Calculated properties

formula	symmetry	system	method	mean atomic volume [Å^3/atom]
Cu2HgSnSeS3	Cm	-	r2SCANh	22.1
AgBi3	Cmcm	-	rev-vdW-DF2	28.6
CdZn15Ti16O48	R3, #146	-	r2SCANh	10.2
Li2Ge2O5	Ccc2, #37	-	DFT-HSE06	12.6
Y3Ni2Ga9	Immm, #71	-	DFT-r2SCAN	17.4
NaTc3Sb2	C2/m, #12	-	DFT-r2SCAN	21.2
Sr7Mg16CdP16	Cm, #8	-	r2SCANh	22.9
La3Bi2Te	Immm, #71	-	DFT-r2SCAN	36.0
NaGdCu2P2	P-3m1	-	DFT-r2SCAN	18.1
Sc2Ti2O7	C2/m	-	DFT-r2SCAN	12.3
Sr2PO3N	Pnma, #62	-	DFT-r2SCAN	13.9
GdHfB4	P6/mmm, #191	-	DFT-r2SCAN	11.1
Tc3Si	Immm, #71	-	DFT-r2SCAN	13.5
RbTmW2O8	P-1, #2	-	DFT-HSE06	13.2
Ho10SbTe11	P-1, #2	without spin polarization	r2SCAN+rVV10	30.4
YMn6Ge6	P6/mmm, #191	-	DFT-r2SCAN	14.6